Calculated properties

[HISS] PtPdAgGa (space group P4mm), Zn substituting for Pt, 25% Zn: near-Fermi-level density of states (DOS, window half-width ≈ 0.4 eV) = 0.256 states/eV per atom
[vdW-DF-cx] CaMg2Cu2 (space group I4/mmm), Zn substituting for Cu, 1 in 10: near-Fermi-level density of states (DOS, window half-width ≈ 0.4 eV) = 0.477 states/eV per atom